* R3m-phase InGaZnO4 doped on the O site at F/(F + O) = 2.78 at.% (1.4×10²¹ F atoms/cm³), crystal with Ga and Zn in separate layers, periodic array of neutral dopants, site beside 1 Ga and 3 Zn, at the undoped r2SCAN lattice, site symmetry m, no spin-orbit coupling: LAK on r2SCAN geometries (remark: not checked against measurements; another form is close in energy, and other methods may prefer it) shift of the valence band edge on doping (aligned at the host's cores) -0.110 eV, spectral weight kept by the valence band edge 86 %, share of the valence band edge on F 0.4 %, shift of the conduction band edge on doping (aligned at the host's cores) -0.075 eV, spectral weight kept by the conduction band edge 99 %, share of the conduction band edge on F 0.4 %
* β-Ga2O3 (C2/m) containing F_O defects at 9.5×10²⁰ cm⁻³ (1.67% of all O sites), neutral dopants periodically arranged on Cs sites adjoining 3 Ga (including 1 tetrahedral), undoped lattice constants from r2SCAN, SOC omitted: DFT-r2SCAN (remark: not checked against measurements; another form is close in energy, and other methods may prefer it) shift of the valence band edge on doping (aligned at the host's cores) -0.027 eV, spectral weight kept by the valence band edge 95 %, share of the valence band edge on F 0.1 %, shift of the conduction band edge on doping (aligned at the host's cores) -0.085 eV, spectral weight kept by the conduction band edge 99 %, share of the conduction band edge on F 0.5 %
* β-Ga2O3 (C2/m) with Al on 1.67% of the Ga sites (6.3×10²⁰ cm⁻³), periodic array of neutral dopants, site beside 6 O, at the undoped r2SCAN lattice, site symmetry m, no spin-orbit coupling: LAK on r2SCAN geometries (remark: not checked against measurements; another form is close in energy, and other methods may prefer it) shift of the valence band edge on doping (aligned at the host's cores) 0.007 eV, spectral weight kept by the valence band edge 100 %, share of the valence band edge on Al 0.0 %, shift of the conduction band edge on doping (aligned at the host's cores) 0.015 eV, spectral weight kept by the conduction band edge 100 %, share of the conduction band edge on Al 0.4 %
* P-doped Si3Ge (P-4m2, 2.08% of Si sites substituted, 7.5×10²⁰ cm⁻³), ordered alloy, periodic array of neutral dopants, site beside 4 Si, at the undoped r2SCAN lattice, site symmetry -42m, no spin-orbit coupling: TASK on r2SCAN geometries (remark: not checked against measurements; another form is close in energy, and other methods may prefer it) shift of the valence band edge on doping (aligned at the host's cores) -0.062 eV, spectral weight kept by the valence band edge 99 %, share of the valence band edge on P 1.4 %, shift of the conduction band edge on doping (aligned at the host's cores) -0.049 eV, spectral weight kept by the conduction band edge 100 %, share of the conduction band edge on P 1.2 %
* Sb-doped 4H-SiC (P6₃mc, 1.56% of Si sites substituted, 7.6×10²⁰ cm⁻³), neutral impurity under periodic boundary conditions, hexagonal-layer site surrounded by 4 C, site-symmetry group 3m, cell held at the undoped r2SCAN lattice, without spin-orbit coupling: TASK on r2SCAN geometries (remark: not checked against measurements; another form is close in energy, and other methods may prefer it) shift of the valence band edge on doping (aligned at the host's cores) -0.030 eV, spectral weight kept by the valence band edge 99 %, share of the valence band edge on Sb 0.5 %, shift of the conduction band edge on doping (aligned at the host's cores) -0.070 eV, spectral weight kept by the conduction band edge 98 %, share of the conduction band edge on Sb 5.8 %
* 3C-SiC (F-43m) with As on 3.7% of the C sites (1.8×10²¹ cm⁻³), periodic array of neutral dopants, at the undoped r2SCAN lattice, no spin-orbit coupling: LAK on r2SCAN geometries (remark: not checked against measurements) shift of the valence band edge on doping (aligned at the host's cores) 0.131 eV, spectral weight kept by the valence band edge 81 %, share of the valence band edge on As 13 %, shift of the conduction band edge on doping (aligned at the host's cores) -0.211 eV, spectral weight kept by the conduction band edge 97 %, share of the conduction band edge on As 3.1 %
* Si3Ge (P-4m2) with P on 1.56% of the Ge sites (1.9×10²⁰ cm⁻³), ordered alloy, periodic array of neutral dopants, at the undoped r2SCAN lattice, no spin-orbit coupling: LAK on r2SCAN geometries (remark: not checked against measurements) shift of the valence band edge on doping (aligned at the host's cores) -0.011 eV, spectral weight kept by the valence band edge 98 %, share of the valence band edge on P 0.2 %, shift of the conduction band edge on doping (aligned at the host's cores) -0.035 eV, spectral weight kept by the conduction band edge 98 %, share of the conduction band edge on P 1.9 %
* β-Ga2O3 (C2/m) with W on 1.67% of the Ga sites (6.3×10²⁰ cm⁻³), periodic array of neutral dopants, site beside 6 O, at the undoped r2SCAN lattice, site symmetry m, no spin-orbit coupling: TASK on r2SCAN geometries (remark: not checked against measurements) shift of the valence band edge on doping (aligned at the host's cores) -0.011 eV, spectral weight kept by the valence band edge 99 %, share of the valence band edge on W 0.0 %, spin splitting of the valence band edge (minority minus majority) 0.007 eV, shift of the conduction band edge on doping (aligned at the host's cores) 0.050 eV, spectral weight kept by the conduction band edge 93 %
* P-4m2 phase of Si3Ge in which bismuth substitutes for 12.5% of the germanium atoms (1.5×10²¹ dopants per cm³), ordered alloy, periodically repeated neutral dopants, lattice constants fixed at the undoped r2SCAN values, no SOC: LAK on r2SCAN geometries (remark: not checked against measurements) shift of the valence band edge on doping (aligned at the host's cores) -0.038 eV, spectral weight kept by the valence band edge 98 %, share of the valence band edge on Bi 6.1 %, shift of the conduction band edge on doping (aligned at the host's cores) -0.401 eV, spectral weight kept by the conduction band edge 80 %, share of the conduction band edge on Bi 13 %
* GaN (P63mc) with Si on 2.78% of the Ga sites (1.2×10²¹ cm⁻³), periodic array of neutral dopants, at the undoped r2SCAN lattice, no spin-orbit coupling: HSE06 on r2SCAN geometries (remark: not checked against measurements) shift of the valence band edge on doping (aligned at the host's cores) -0.049 eV, spectral weight kept by the valence band edge 93 %, share of the valence band edge on Si 0.2 %, shift of the conduction band edge on doping (aligned at the host's cores) -0.176 eV, spectral weight kept by the conduction band edge 99 %, share of the conduction band edge on Si 0.9 %
* SiGe (F-43m) with Sb replacing 3.12% of the Ge atoms (7.3×10²⁰ cm⁻³), ordered alloy, periodically repeated neutral dopants, lattice constants fixed at the undoped r2SCAN values, no SOC: HSE06 on r2SCAN geometries (remark: not checked against measurements) shift of the valence band edge on doping (aligned at the host's cores) -0.041 eV, spectral weight kept by the valence band edge 100 %, share of the valence band edge on Sb 2.5 %, shift of the conduction band edge on doping (aligned at the host's cores) -0.071 eV, spectral weight kept by the conduction band edge 99 %, share of the conduction band edge on Sb 4.5 %
* silicon (space group Fd-3m) substitutionally doped with bismuth to 2.3×10²⁰ atoms/cm³ (0.463 atomic percent), periodic dopants in charge state q = 0, undoped lattice parameters from r2SCAN, w/o SOC: LAK on r2SCAN geometries (remark: not checked against measurements) shift of the valence band edge on doping (aligned at the host's cores) -0.008 eV, spectral weight kept by the valence band edge 100 %, share of the valence band edge on Bi 0.8 %, shift of the conduction band edge on doping (aligned at the host's cores) -0.034 eV, spectral weight kept by the conduction band edge 96 %, share of the conduction band edge on Bi 2.7 %